Simulation summary

Calculations on gaseous SnBr3I (name: tribromoiodotin) with ωB97M-V without VV10//ωB97X-D3(BJ) yield a dipole moment of 0.82 D.

Calculations on an O vacancy (charge +1; the missing O was bonded to 3 In and 1 Zn; nearest metals In at 1.9 Å, Zn at 2.2 Å, In at 2.5 Å, In at 2.8 Å and In at 2.9 Å) in a-InGaZnO4 (low density, 5.53 g/cc) with HSE06 on r2SCAN geometries (remark: not checked against measurements; a learned potential made the glass; this form is never the stable one in HSE06) yield a standard deviation of the whole ESR pattern from In, Ga and H hyperfine splittings of 272.6 mT, a standard deviation of the whole ESR pattern from In, Ga and H hyperfine splittings (without the nucleus that adds most) of 28.5 mT and a participation ratio of the spin (as a share of a cell of about 170 atoms) of 0.046.

With DFT (LDA), we obtain for Al-doped monoclinic ZrO2 (P21/c) with Al on 6.25% of cation sites and charge-compensating vacancies on 1.56% of O sites (ε_xx = ε_yy = +2% referred to the polar phase's (111) plane, this phase's own lowest-energy orientation, one SQS realization, Zr30Al2O63) (remark: not checked against measurements; the polar phase is strongly distorted) an energy relative to the polar Pca21 film of 9.9 meV per formula unit.

Calculations on the reaction Mo((CH3)3CN)2(N(CH3)2)2* → Mo((CH3)3CN)2(N(CH3)2)* + N(CH3)2* on Mo(110) with rev-vdW-DF2 (remark: this method missed its lab check) yield an activation barrier from the adsorbed reactant of 0.71 eV and an energy of the transition state relative to the gas-phase reactant of -3.97 eV.

With B2GP-PLYP-D3(BJ)//ωB97X-D3(BJ), we obtain for the gas-phase dissociation TaEtCl2 → TaEtCl + Cl (remark: not checked against measurements; a ground state's spin is unsure) a bond dissociation energy at 0 K of 4.76 eV.

Calculations on the ligand transfer Cl* + CF3COOH → CF3COO* + HCl, which hands CF3COO to a top Ni atom (originally bonded to 5 Cl) on NiCl2 (10-14) surface (A = 1.44 nm² per surface cell) with r2SCAN+rVV10 yield a zero-point correction to the activation barrier (from the adsorbed state) of -0.12 eV, a zero-point correction to the transition-state energy (relative to the separated reactants) of -0.09 eV, a zero-point correction to the adsorption energy before reaction of 0.03 eV and a zero-point correction to the reaction energy (from the separated reactants to the separated products) of -0.14 eV.

Calculations on a surface Si atom (bonded to 3 Si, and to O of the adsorbate; level with the adsorbate-free surface's top heavy atom) beside reacted acetone (turned into C3H7O (with H from the slab, on Si)) on H–Si(100)(2×1) with one Si–H bond per dimer atom (coverage = 0.85/nm2) with r2SCAN+rVV10 (remark: other products may be lower) yield a shortest bond length Si-Si of 2.37 Å, a longest bond length Si-Si of 2.40 Å and a bond length Si-O (to the adsorbate) of 1.65 Å.

With LAK on r2SCAN geometries, we obtain for a Zn atom (bonded to 4 O; to 5 O without the defect; 3.61 Å from the defect) at interstitial H (charge -1; as H on metal; nearest metals Zn at 1.7 Å, In at 1.9 Å, In at 2.9 Å, Zn at 3.1 Å and In at 3.5 Å) in amorphous indium gallium zinc oxide with an atomic ratio of In:Ga:Zn = 5:1:3 (remark: such values missed their lab check; a learned potential made the glass; usually not the lowest form at this charge; includes a lasting rearrangement of the glass) a quadrupole coupling C_Q of ⁶⁷Zn of 42.3 MHz.

Calculations on Cu on In's site in bixbyite In2O3 (Ia-3) (S6-symmetric In site, charge +2) with DFT-PBEsol (remark: sensitive to a small gap between the defect's levels) yield an on-site force constant of Cu (softest direction) of 18.3 eV/Å², an on-site force constant of Cu (intermediate direction) of 20.8 eV/Å² and an on-site force constant of Cu (stiffest direction) of 20.8 eV/Å².

With ωB97M-V//ωB97X-D3(BJ), we obtain for the gas-phase dissociative electron attachment e⁻ + Ti(NMe2)4 → Ti(NMe2)3⁻ + NMe2 (remark: not checked against measurements; a ground state's spin is unsure) a thermochemical threshold energy at 0 K of 3.22 eV.

With DFT-PBEsol, we obtain for wurtzite GaN with Y on 8.33% of the cation sites (stress-free, one quasi-random Ga44Y4N48 cell) (remark: not checked against measurements) a static permittivity perpendicular to c (at fixed strain) of 10.69 and a static permittivity along c (at fixed strain) of 12.26.

Calculations on tetragonal (P42/nmc) ZrO2 co-doped with 6.25 at.% Si and 6.25 at.% Ti (cation basis) (fully relaxed Zr28Si2Ti2O64 supercell, one special quasi-random structure) with DFT (LDA) (remark: not checked against measurements) yield a shortest edge of the pseudocubic cell of 4.992 Å, a middle edge of the pseudocubic cell of 5.008 Å and a longest edge of the pseudocubic cell of 5.133 Å.